r2SCAN on r2SCAN+rVV10 geometries gives a surface Au atom (bonded to 9 Au, and to Si of the adsorbate; 0.1 Å above the adsorbate-free surface's top heavy atom) beside the adsorbed product of the step SiH4 → SiH3* + H* on clean Au(111) (surface coverage 0.86 nm⁻²) (remark: the real surface's full reconstruction is left out; the product may have lower forms) a net Bader charge of the gold atom in the ground state of -0.47 e and a Bader atomic charge q(Au) in the core-hole final state, hole charge counted of -0.09 e.
DFT (r2SCAN) predicts that Au replacing Hf in HfC (Fm3̄m) has a partial charge on gold from Bader analysis of 0.34 e, an Au site moment, m(Au) of 0 Bohr magnetons, a relaxation volume ΔV_rel of -0.7 Å3 and a minimum Au-C distance of 2.34 angstrom.
DFT (r2SCAN) gives Au on Ir's site in IrAl (Pm-3m) a partial charge on gold from Bader analysis of -1.72 e, an Au site moment, m(Au) of 0 Bohr magnetons, a relaxation volume ΔV_rel of 5.0 Å3, a minimum Au-Al distance of 2.62 angstrom and a minimum Au-Ir distance of 3.03 angstrom.
DFT (r2SCAN) predicts that Au diffusing interstitially in IrO₂ (P4₂/mnm) (remark: a structure wasn't relaxed in its final electronic state) has a Bader charge on Au at the saddle point of 0.61 e, a μ(Au) at the transition state of 0 Bohr magnetons, a defect relaxation volume in the saddle-point configuration of 14.2 Å3, a minimum Au-O distance at the transition state of 2.09 angstrom and a minimum Au-Ir distance at the transition state of 2.47 angstrom.